DFT results

When the (100) surface of Zr2RhAu6 (C2/m) (12.0 Å film) is calculated with DFT-LDA (remark: doubtful: it includes the strain energy of another functional's geometry), the surface energy per unit area is 1.68 J/m².

When Cd₂ZnS₂Te(010) surface (Cm, #8) (4.1 Å slab) is calculated with DFT (PBEsol), the surface energy per unit area is 0.28 J/m².